Compound & Symmetry & Method & Mean atomic volume [Å3/atom] \\
\hline
GeSn$_{2}$SSe$_{2}$ & No. 156 & PET-OMAD-S (machine-learned potential) & 23.9 \\